Computed values

transition-state theory on r²SCAN+rVV10 predicts that the reaction Si-N + CH3OH → Si-OCH3 + H-N of one molecule with one Si-N bond in Si$_{36}$N$_{22}$C$_{28}$H$_{54}$ model of a-SiCN:H at 39 at% H (single representative site, d(Si–N) = 1.77 Å, attacked Si coordination: 1 N + 3 C, leaving N coordination: 3 Si, ∠Si–N–Si = 113° and 119° to the breaking bond) (remark: not checked against measurements; the glass is a bond-switching model; no tunnelling or back reaction) has a log10 of the frequency factor in s⁻¹ at 25 °C, zero-point term included of 14.6, a log10 of the reaction rate constant k in s⁻¹ at 400 °C, starting from the molecular precursor state beside the bond of -1.8, a log10 of the rate in s⁻¹, normalized per bond, at the equilibrium gas loading for 1 bar and 400 °C of -7.6, a log10 of the frequency factor in s⁻¹ at 400 °C, zero-point term included of 13.5, a log10 of the reaction rate constant k in s⁻¹ at 900 °C, starting from the molecular precursor state beside the bond of 4.4 and a log10 of the rate in s⁻¹, normalized per bond, at the equilibrium gas loading for 1 bar and 900 °C of -2.2.

transition-state theory on r²SCAN+rVV10 gives the reaction Si-CH3 + H2O → Si-OH + CH4 of one molecule with one Si-CH3 bond in Si$_{30}$C$_{10}$O$_{55}$H$_{30}$ supercell representing OSG (SiCOH) with 1 terminal methyl per 3 Si (at one 1.83 Å bond picked as typical, with the attacked Si bonded to O at 1.61, O at 1.62, O at 1.64 and C at 1.83 Å, and the leaving C to 3 H and 1 Si at angles of 110°, 111° and 112° to the bond) (remark: not checked against measurements; the glass is a bond-switching model; no tunnelling or back reaction) a log10 of the frequency factor in s⁻¹ at 25 °C, zero-point term included of 14.3, a log10 of the reaction rate constant k in s⁻¹ at 400 °C, starting from the molecular precursor state beside the bond of -2.9, a log10 of the rate in s⁻¹, normalized per bond, at the equilibrium gas loading for 1 bar and 400 °C of -7.8, a log10 of the frequency factor in s⁻¹ at 400 °C, zero-point term included of 13.0, a log10 of the reaction rate constant k in s⁻¹ at 900 °C, starting from the molecular precursor state beside the bond of 3.5 and a log10 of the rate in s⁻¹, normalized per bond, at the equilibrium gas loading for 1 bar and 900 °C of -2.1.

transition-state theory on r²SCAN+rVV10 predicts that the reaction Si-H + CH3OH → Si-OCH3 + H2 of one molecule with one Si-H bond in a-SiN:H with 20 at.% H (Si$_{44}$N$_{62}$H$_{26}$ model) (cleavage of one 1.47 Å bond chosen for a low-lying transition state, between an attacked Si bonded to 1 H and 3 N and a leaving H bonded to 1 Si) (remark: not checked against measurements; the glass is a bond-switching model; no tunnelling or back reaction) has a log10 of the frequency factor in s⁻¹ at 900 °C, zero-point term included of 12.6.

transition-state theory on r²SCAN+rVV10 gives the reaction Si-CH3 + H2O → Si-OH + CH4 of one molecule with one Si-CH3 bond in porous carbon-doped oxide (SiCOH) with a methyl-to-silicon ratio of 2:3 (Si$_{27}$C$_{18}$O$_{45}$H$_{54}$ supercell) (at one 1.84 Å Si–C linkage selected for a low-energy final state, target Si bonded to 3 O and 1 C, leaving C to 3 H and 1 Si, with Si–C–X angles of 110°, 111° and 111°) (remark: not checked against measurements; the glass is a bond-switching model; no tunnelling or back reaction) a log10 of the frequency factor in s⁻¹ at 25 °C, zero-point term included of 13.6, a log10 of the reaction rate constant k in s⁻¹ at 400 °C, starting from the molecular precursor state beside the bond of -2.7, a log10 of the rate in s⁻¹, normalized per bond, at the equilibrium gas loading for 1 bar and 400 °C of -8.3, a log10 of the frequency factor in s⁻¹ at 400 °C, zero-point term included of 12.5, a log10 of the reaction rate constant k in s⁻¹ at 900 °C, starting from the molecular precursor state beside the bond of 3.4 and a log10 of the rate in s⁻¹, normalized per bond, at the equilibrium gas loading for 1 bar and 900 °C of -2.6.

transition-state theory on r²SCAN+rVV10 gives the reaction Si-O + HF → Si-F + H-O of one molecule with one Si-O bond in silicon oxycarbide (amorphous, 9 at% C, 0 at% H, model formula Si$_{42}$C$_{10}$O$_{64}$) (breaking one 1.67 Å bond, chosen for its low saddle-point energy, between an attacked Si with 4 O ligands and a leaving O linking 2 Si at an angle of 133°) (remark: not checked against measurements; the glass is a bond-switching model; no tunnelling or back reaction) a log10 of the frequency factor in s⁻¹ at 900 °C, zero-point term included of 12.1.

transition-state theory on r²SCAN+rVV10 gives the reaction Si-N + H2 → Si-H + H-N of one molecule with one Si-N bond in amorphous SiOCN (hydrogen content 11 at.%, cell composition Si$_{40}$O$_{40}$N$_{18}$C$_{10}$H$_{14}$) (for cleavage of one typical 1.77 Å bond between the Si under attack (bound to 1 O, 2 N, 1 C) and the departing N (bound to 3 Si, at 107° and 122° to that bond)) (remark: not checked against measurements; the glass is a bond-switching model; the attacked bond doesn't fully break; no tunnelling or back reaction) a log10 of the frequency factor in s⁻¹ at 900 °C, zero-point term included of 12.5.

transition-state theory on r²SCAN+rVV10 predicts that the reaction Si-F + NH3 → Si-NH2 + HF of one molecule with one Si-F bond in amorphous silicon oxyfluoride (SiOF) whose F atomic fraction is 7% (represented by Si$_{36}$F$_8$O$_{68}$) (at one 1.58 Å bond picked for a low transition state, with the attacked Si bonded to F at 1.58, O at 1.60, O at 1.61 and O at 1.62 Å, and the leaving F to Si at 1.58 Å, the 2nd of 2 such) (remark: not checked against measurements; the glass is a bond-switching model; other bonds change too; the highest of 2 saddles; rough, as the saddle's unstable mode wasn't resolved; no tunnelling or back reaction) has a log10 of the frequency factor in s⁻¹ at 900 °C, zero-point term included of 12.9.

transition-state theory on r²SCAN+rVV10 gives the reaction Si-O + HBr → Si-Br + H-O of one molecule with one Si-O bond in amorphous phase of SiO$_2$ (at a typical Si–O–Si linkage of 158°, breaking bond 1.61 Å, target Si bonded to 4 O, leaving O to 2 Si) (remark: not checked against measurements; a learned potential made the glass; rough, as the saddle's unstable mode wasn't resolved; no tunnelling or back reaction) a log10 of the frequency factor in s⁻¹ at 900 °C, zero-point term included of 11.4.

transition-state theory on r²SCAN+rVV10 gives the reaction Si-C + H2O → Si-OH + H-C of one molecule with one Si-C bond in hybrid organosilica glass (SiCOH) with CH$_2$ substituted for one in four bridging oxygens (simulation cell Si$_{32}$C$_{16}$O$_{48}$H$_{32}$) (for one representative 1.87 Å Si–C bond, attacked Si coordinated by 2 O and 2 C, leaving C by 2 H and 2 Si, at 108°, 108° and 120° to the breaking bond) (remark: not checked against measurements; the glass is a bond-switching model; no tunnelling or back reaction) a log10 of the frequency factor in s⁻¹ at 25 °C, zero-point term included of 13.5, a log10 of the reaction rate constant k in s⁻¹ at 400 °C, starting from the molecular precursor state beside the bond of -4.5, a log10 of the rate in s⁻¹, normalized per bond, at the equilibrium gas loading for 1 bar and 400 °C of -8.3, a log10 of the frequency factor in s⁻¹ at 400 °C, zero-point term included of 12.3, a log10 of the reaction rate constant k in s⁻¹ at 900 °C, starting from the molecular precursor state beside the bond of 2.3 and a log10 of the rate in s⁻¹, normalized per bond, at the equilibrium gas loading for 1 bar and 900 °C of -2.4.

transition-state theory on r²SCAN+rVV10 predicts that the reaction Si-CH3 + HF → Si-F + CH4 of one molecule with one Si-CH3 bond in organosilica glass (SiCOH) with equimolar CH3 and Si (model composition Si$_{22}$C$_{22}$O$_{33}$H$_{66}$) (for one representative 1.84 Å Si–C bond, attacked Si coordinated by 3 O and 1 C, leaving C by 3 H and 1 Si, at 110°, 111° and 113° to the breaking bond) (remark: not checked against measurements; the glass is a bond-switching model; no tunnelling or back reaction) has a log10 of the frequency factor in s⁻¹ at 25 °C, zero-point term included of 13.4, a log10 of the reaction rate constant k in s⁻¹ at 400 °C, starting from the molecular precursor state beside the bond of -2.2, a log10 of the rate in s⁻¹, normalized per bond, at the equilibrium gas loading for 1 bar and 400 °C of -5.3, a log10 of the frequency factor in s⁻¹ at 400 °C, zero-point term included of 12.5, a log10 of the reaction rate constant k in s⁻¹ at 900 °C, starting from the molecular precursor state beside the bond of 3.8 and a log10 of the rate in s⁻¹, normalized per bond, at the equilibrium gas loading for 1 bar and 900 °C of -0.8.

transition-state theory on r²SCAN+rVV10 predicts that the reaction Si-O + HBr → Si-Br + H-O of one molecule with one Si-O bond in amorphous phase of Si$_2$N$_2$O (at a typical Si–O–Si linkage of 145°, breaking bond 1.6 Å, target Si bonded to 3 O and 1 N, leaving O to 2 Si) (remark: not checked against measurements; a learned potential made the glass; other bonds change too; the attacked bond doesn't fully break; no tunnelling or back reaction) has a log10 of the frequency factor in s⁻¹ at 25 °C, zero-point term included of 11.8, a log10 of the reaction rate constant k in s⁻¹ at 400 °C, starting from the molecular precursor state beside the bond of 5.1, a log10 of the rate in s⁻¹, normalized per bond, at the equilibrium gas loading for 1 bar and 400 °C of -25.4, a log10 of the frequency factor in s⁻¹ at 400 °C, zero-point term included of 12.6, a log10 of the reaction rate constant k in s⁻¹ at 900 °C, starting from the molecular precursor state beside the bond of 8.5 and a log10 of the rate in s⁻¹, normalized per bond, at the equilibrium gas loading for 1 bar and 900 °C of -12.5.

transition-state theory on r²SCAN+rVV10 gives the reaction Si-Si + HCl → Si-Cl + H-Si of one molecule with one Si-Si bond in hydrogenated amorphous silicon carbide (SiC:H) with 42% H (modelled as Si40C44H60) (at one 2.4 Å bond picked for a low transition state, with the attacked Si bonded to 3 C and 1 Si, and the leaving Si to 3 C and 1 Si at angles of 96°, 101° and 118° to the bond) (remark: not checked against measurements; the glass is a bond-switching model; no tunnelling or back reaction) a log10 of the frequency factor in s⁻¹ at 25 °C, zero-point term included of 13.3, a log10 of the reaction rate constant k in s⁻¹ at 400 °C, starting from the molecular precursor state beside the bond of 8.4, a log10 of the rate in s⁻¹, normalized per bond, at the equilibrium gas loading for 1 bar and 400 °C of 3.7, a log10 of the frequency factor in s⁻¹ at 400 °C, zero-point term included of 12.8, a log10 of the reaction rate constant k in s⁻¹ at 900 °C, starting from the molecular precursor state beside the bond of 10.1 and a log10 of the rate in s⁻¹, normalized per bond, at the equilibrium gas loading for 1 bar and 900 °C of 4.7.

transition-state theory on r²SCAN+rVV10 gives the reaction Ge-O + H2 → Ge-H + H-O of one molecule with one Ge-O bond in amorphous phase of GeO$_2$ (breaking one 1.77 Å bond, chosen for its low saddle-point energy, between an attacked Ge with 4 O ligands and a leaving O linking 2 Ge at an angle of 116°) (remark: not checked against measurements; a learned potential made the glass; reducing the cations instead may be far more favourable; no tunnelling or back reaction) a log10 of the frequency factor in s⁻¹ at 25 °C, zero-point term included of 10.2, a log10 of the reaction rate constant k in s⁻¹ at 400 °C, starting from the molecular precursor state beside the bond of -0.7, a log10 of the rate in s⁻¹, normalized per bond, at the equilibrium gas loading for 1 bar and 400 °C of -3.5, a log10 of the frequency factor in s⁻¹ at 400 °C, zero-point term included of 10.0, a log10 of the reaction rate constant k in s⁻¹ at 900 °C, starting from the molecular precursor state beside the bond of 3.7 and a log10 of the rate in s⁻¹, normalized per bond, at the equilibrium gas loading for 1 bar and 900 °C of 0.9.

transition-state theory on r²SCAN+rVV10 predicts that the reaction P=O + NH3 → P(NH2)-OH of one molecule with one P=O bond in PSG with a cation fraction P/(P + Si) of 1/9 (model Si$_{32}$P$_4$O$_{74}$) (for a typical P=O bond of 1.46 Å, d(P–O) = 1.46, 1.55, 1.57, 1.58 Å at the attacked P, doubly bonded O coordinated to 1 P) (remark: not checked against measurements; the glass is a bond-switching model; other bonds change too; includes the molecule's move from another atom, where it may react more easily; no tunnelling or back reaction) has a log10 of the frequency factor in s⁻¹ at 25 °C, zero-point term included of 15.4, a log10 of the reaction rate constant k in s⁻¹ at 400 °C, starting from the molecular precursor state beside the bond of 1.7, a log10 of the frequency factor in s⁻¹ at 400 °C, zero-point term included of 14.0, a log10 of the reaction rate constant k in s⁻¹ at 900 °C, starting from the molecular precursor state beside the bond of 6.6 and a log10 of the frequency factor in s⁻¹ at 900 °C, zero-point term included of 13.7.